Calculated properties

Compound	Case	Method	Remark	Result
bare copper(111)	(1-ethyl-1,4-cyclohexadiene)(ethylbenzene)ruthenium adsorbed on a full inhibitor layer of 3-hexyne (bound by hexyne → C6H9* + ½ H2; 2.7 per nm²), simulation cell cross-section 1.48 nm²	transition-state theory on optB88-vdW//r2SCAN+rVV10	not checked against measurements; with estimated vibrations	log10 of the rate constant of molecular desorption in s⁻¹ (150 °C) 9.9; log10 of the rate constant of molecular desorption in s⁻¹ (250 °C) 11.7; log10 of the rate constant of molecular desorption in s⁻¹ (350 °C) 12.9
bare tungsten(110)	H2 adsorbed on a full inhibitor layer of (dimethylamino)trimethylsilane (bound by SiMe3(NMe2) → SiC5H14N* + ½ H2; 2.0 per nm²), simulation cell cross-section 1.48 nm²	transition-state theory on optB88-vdW//r2SCAN+rVV10	r2SCAN+rVV10 missed its lab check on layers' densities and losses	log10 of the rate constant of molecular desorption in s⁻¹ (150 °C) 11.9; log10 of the rate constant of molecular desorption in s⁻¹ (250 °C) 11.8; log10 of the rate constant of molecular desorption in s⁻¹ (350 °C) 11.8; log10 of the rate constant of molecular desorption in s⁻¹ (450 °C) 11.7
amorphous SiO2 with 4.1 OH per nm²	(1,3-cyclohexadiene)(methylcyclopentadienyl)iridium adsorbed on a full inhibitor layer of (dimethylamino)trimethylsilane (bound by SiMe3(NMe2) + H* → SiC3H9* + C2H7N; 2.8 per nm²), 1.45 nm² cell	transition-state theory on HSE06-D3(BJ)//r2SCAN+rVV10	not checked against measurements; one patch of a glass that a learned potential made; the slab has a lower form; with estimated vibrations	log10 of the rate constant of molecular desorption in s⁻¹ (150 °C) 11.5; log10 of the rate constant of molecular desorption in s⁻¹ (250 °C) 12.8
chlorinated m-HfO2(-111) (2.3 terminal Cl/nm², 6.9 bridging Cl/nm²)	tricarbonyl(2,3-dimethylbutadiene)ruthenium adsorbed, simulation cell cross-section 1.31 nm²	transition-state theory on r2SCAN+rVV10	not checked against measurements; includes the strain of a crowded layer	log10 of the rate constant of molecular desorption in s⁻¹ (150 °C) 12.0
bare TiN(100) slab	Si2Cl6 adsorbed on a full inhibitor layer of aniline (bound by aniline → C6H6N* + ½ H2; 4.5 per nm²), less one molecule per cell,, simulation cell cross-section 1.78 nm²	transition-state theory on optB88-vdW//r2SCAN+rVV10	not checked against measurements; it binds more strongly between the inhibitors; rates may be too high at low temperature; with estimated vibrations	log10 of the rate constant of molecular desorption in s⁻¹ (250 °C) 11.2; log10 of the rate constant of molecular desorption in s⁻¹ (400 °C) 12.5
Si(100)-(2×1) surface with one NH2 and one H per dimer and all NH2 groups aligned on one side of the row	Mo(CO)6 adsorbed, simulation cell cross-section 1.18 nm²	transition-state theory on ωB97M-V//r2SCAN+rVV10	not checked against measurements	log10 of the rate constant of molecular desorption in s⁻¹ (150 °C) 11.3; log10 of the rate constant of molecular desorption in s⁻¹ (250 °C) 12.4; log10 of the rate constant of molecular desorption in s⁻¹ (350 °C) 13.1